formula; symmetry; case; functional; result
hexagonal AlBaSi; #187; -; DFT (r2SCAN); electron-phonon resistivity at 300 K 76.3 μΩ-cm
hexagonal SiSn; #187; ε_biax = -2.4% in the (0001) plane, all other strains zero; DFT (PBEsol); "E(ε) − E(0) 16.43 meV/atom; mean in-plane normal stress in the tension-positive convention -4.206 GPa"
AlBP2; P3m1; -; DFT (PBEsol); "Voigt–Reuss–Hill shear modulus 72.01 GPa; polycrystalline Young's modulus (Hill) 176.9 GPa; elastic stiffness constant C11 201.4 GPa; elastic stiffness constant C12 48.99 GPa; elastic stiffness constant C13 46.55 GPa"
fluorite-type PtSn2; #225; -; DFT (r2SCAN); "DOS near EF (about ±0.2 eV) 0.316 states/eV per atom; average Fermi velocity 9.351 10⁵ m/s; intraband plasma frequency ωp (isotropic average) 5.879 eV; direction-averaged resistivity scaling figure of merit (ρ0λ) 14.74 10⁻¹⁶ Ω m²"
cubic AlP; -; ε_[001] = +2.4%, uniaxial; DFT-LDA; conduction-band effective mass 0.32 m0
tetragonal Mo3Ta; #123; -; PET-OMAD-S (machine-learned potential); "elastic stiffness constant C44 67.79 GPa; Poisson's ratio (Voigt–Reuss–Hill average) 0.343; aggregate compressional wave velocity VP 5.341 km s⁻¹; transverse acoustic velocity vT in polycrystalline form 2.614 km s⁻¹; θD from the mean sound velocity 348.1 K"
bct Sn; #139; -; DFT (PBEsol); "DOS near EF (about ±0.2 eV) 0.531 states/eV per atom; average Fermi velocity 15.46 10⁵ m/s; intraband plasma frequency ωp (isotropic average) 11.46 eV; intraband plasma frequency ωp (E ∥ ab) 11.71 eV; bare c-axis plasma frequency ωp,c 10.94 eV; direction-averaged resistivity scaling figure of merit (ρ0λ) 5.954 10⁻¹⁶ Ω m²"
hexagonal NNi3; -; -; DFT (PBEsol); V/N 9.5 Å3/atom